{"formula": "N2 Te1 Th2", "sg": "I4/mmm", "xc": "r²SCAN+rVV10", "net magnetization [Bohr magnetons per atom]": 0.00}
{"formula": "F5 Sr2", "sg": "R-3m", "case": "(10-11) slab", "xc": "r²SCAN+rVV10", "remark": "may be polar", "surface energy per unit area [J/m²]": 0.59}
{"formula": "W2N", "sg": "P63/mmc", "case": "(0001) surface", "xc": "BEEF-vdW, on RPBE's structures", "H adsorption energy (BEEF-vdW) [eV]": -0.61}
{"formula": "Mg16Cr7N24S", "sg": "Pm", "xc": "r2SCAN", "enthalpy of formation [eV per atom]": -0.82}
{"formula": "Cu2 Ga1 Hf1", "sg": "P63/mmc", "xc": "r2SCAN", "net magnetization [Bohr magnetons per atom]": 0.00}
{"formula": "Ba1 O3 Zn2", "sg": "Immm", "xc": "HSE06", "calculated Eg (direct) [eV]": 3.68, "calculated band gap in the presence of spin-orbit coupling [eV]": 3.14, "crystal density [g/cm3]": 6.57, "formation energy with respect to competing phases [meV atom⁻¹]": 44}
{"formula": "Cd5 O1 S4", "sg": "I-4m2", "case": "As_S", "xc": "the study of a defect (r²SCAN, along one configuration coordinate)", "defect emission linewidth (FWHM) at T = 300 K [eV]": 0.32, "Huang-Rhys factor of the defect": 10.7}
{"formula": "Hf1 K4 O4", "sg": "P-1", "xc": "HSE06", "calculated band-gap energy [eV]": 4.36}
{"formula": "ordered In0.5Al0.5N", "sg": "Pna21", "xc": "r2SCAN", "enthalpy of formation [eV per atom]": -0.86}
{"formula": "C1 Nb2 Ti1", "sg": "Cmmm", "case": "(041) slab", "xc": "r²SCAN+rVV10", "vacuum work function [eV]": 3.37}
{"formula": "pyrochlore Y2Ir2O7", "xc": "r2SCAN", "crystal density [g/cm3]": 8.53, "formation energy with respect to competing phases [meV atom⁻¹]": -26, "cohesive energy Ec [eV per atom]": 6.16, "total density of states (TDOS) at EF [per eV per atom]": 0.25}
{"formula": "B2 O6 Pb1 Sn1", "sg": "R-3", "case": "(10-17) slab", "xc": "r2SCAN", "surface energy per unit area [J/m²]": 0.67}
{"formula": "B1 Cu2 Ga1 S4", "sg": "I-4", "xc": "r2SCAN", "enthalpy of formation [eV per atom]": -0.57}
{"formula": "Au5 Mn2", "sg": "C2/m", "xc": "r2SCAN", "elongation of the Wulff shape": 1.02, "particle flatness (Wulff model)": 1.01, "⟨γ⟩_Wulff [J/m²]": 1.139, "formation energy of a 5 nm nanoparticle [eV per atom]": -0.102, "Wulff shape sphericity Ψ": 0.93}
{"formula": "H1 K1 O7 S2", "sg": "P21/c", "xc": "r2SCAN", "modulus of elasticity in shear [GPa]": 9, "Young's modulus E [GPa]": 22}
{"formula": "Hf4ZrC5", "sg": "I4/m", "xc": "PBEsol", "modulus of elasticity in shear [GPa]": 186, "Young's modulus E [GPa]": 445}
{"formula": "Mg2CdZnTe4", "sg": "I-42m", "xc": "r²SCAN+rVV10", "mean atomic volume [Å^3/atom]": 32.4}
{"formula": "B1 Ga1 Mg1 O4", "sg": "Pnma", "xc": "r²SCAN+rVV10", "crystal density [g/cm3]": 4.30, "formation energy with respect to competing phases [meV atom⁻¹]": -4, "cohesive energy Ec [eV per atom]": 5.85}
{"formula": "Ag2HgSiSe4", "sg": "I-4", "xc": "r²SCAN+rVV10", "elongation of the Wulff shape": 1.19, "particle flatness (Wulff model)": 1, "area fraction of the dominant facet family in the Wulff shape [%]": 70, "⟨γ⟩_Wulff [J/m²]": 0.39, "formation energy of a 5 nm nanoparticle [eV per atom]": -0.216, "Wulff shape sphericity Ψ": 0.92}
{"formula": "Ba2Cu3VS6", "sg": "C2/c", "xc": "HSEsol", "enthalpy of formation [eV per atom]": -1.24}
{"formula": "Cd8 Sb15 Si8 Te1", "sg": "C2", "xc": "PBEsol", "enthalpy of formation [eV per atom]": 0.10}
{"formula": "YTe", "sg": "P63/mmc", "xc": "r²SCAN+rVV10", "{0001} Wulff area fraction [%]": 4.1}
{"formula": "Cu1 Ga2 Pd6", "sg": "P42/mnm", "case": "(110) slab", "xc": "r2SCAN", "vacuum work function [eV]": 4.69}
{"formula": "TiRhZn", "sg": "P-3m1", "case": "(0001) surface, slab: large", "xc": "the study of adsorption in BEEF-vdW (on RPBE's structures)", "BEEF-vdW error estimate for E_ads(C) [eV]": 0.27, "BEEF-vdW ensemble standard deviation of the CH3 adsorption energy [eV]": 0.15, "σ_BEEF-vdW(ΔE_ads(C) − ΔE_ads(CH3)) [eV]": 0.27}
{"formula": "ordered In0.0625Ga0.75Al0.1875N", "sg": "I-43m", "xc": "r2SCAN", "crystal density [g/cm3]": 5.71, "formation energy with respect to competing phases [meV atom⁻¹]": 24, "cohesive energy Ec [eV per atom]": 4.65}
{"formula": "Ca7 N6 Sn1", "sg": "Ibam", "xc": "HSE06", "net magnetization [Bohr magnetons per atom]": 0.00}
{"formula": "Cd1 O5 Sr4", "sg": "I4/m", "xc": "r2SCAN", "mean atomic volume [Å^3/atom]": 16.3}
{"formula": "wurtzite-kesterite Ag2ZnSiS4", "xc": "HSE06 with spin-orbit coupling where it matters, averaged at 300 K, over all directions", "average hole effective mass (HSE06) [m0]": 1.10}
{"formula": "HgTeI", "sg": "C2/m", "case": "(100) surface", "xc": "r²SCAN+rVV10", "semilocal EA [eV]": 4.48, "ionization potential (semilocal DFT) [eV]": 5.36}
{"formula": "Ti3Ge2", "sg": "P4/mbm", "case": "(100) surface", "xc": "PBEsol", "vacuum work function [eV]": 3.92}
{"formula": "ordered PtSe0.25S0.75", "sg": "P-4m2", "case": "(114) slab", "xc": "RPBE", "remark": "on (114), C next to Pt, O to Se", "RPBE energy barrier for dissociative chemisorption of CO2(g) [eV]": 2.038, "RPBE dissociative adsorption energy of CO2 (adjacent fragments) [eV]": 1.68, "RPBE transition-state energy for CO2 dissociation [eV]": 2.04}
{"formula": "As2 Au1 Br2 Hg1 Zn2", "sg": "Pmma", "xc": "r2SCAN", "enthalpy of formation [eV per atom]": -0.34}